DFT results

hydroxylated (101) face of α-cristobalite SiO<sub>2</sub> with 4.9 OH nm⁻² present as single silanols, band of the O-H stretch of weakly hydrogen-bonded OH bonded to Si (one mode per cell) at the reacting site after the step O-Hf(OMe)3* + H2S → O-Hf(OMe)2(SH)* + MeOH (earlier: Hf(OMe)4 monomer binds at O-H and loses OMe as MeOH), computational cell 1.6 nm² in area | rev-vdW-DF2 (remark: not checked against measurements; the product may have lower forms) | infrared intensity I<sub>⊥</sub> (per cell, field perpendicular to the surface plane) 170 km/mol